Calculations on a Si vacancy with added 4 H near the interface of SiO2 on the polar faces of 4H-SiC (0.7 Å into the 4H-SiC from interface 1, the Si face, (0001), of 4H-SiC against SiO2) with HSE06 (remark: one site in one model; a broken-symmetry spin state; its depth differs with its charge) yield a M_tot (spin) for charge state +2 of 0.00 Bohr magnetons and a maximum on-site spin moment from Hirshfeld partitioning, on C, charge state +2 of -0.58 Bohr magnetons.
With HSE06, we obtain for interstitial H near the interface of SiO2 on Si(001) (model 2) (1.1 Å into the Si from interface 1, bonded to 2 Si at charge +1, bonded to 1 Si at charge -1) (remark: one site in one model) a M_tot (spin) for charge state +1 of 0.00 Bohr magnetons, a distance from the H atom to its nearest bonded neighbor, Si, in the +1 charge state of 1.625 Å and an IAO charge of the H atom, charge state +1 of -0.15 e.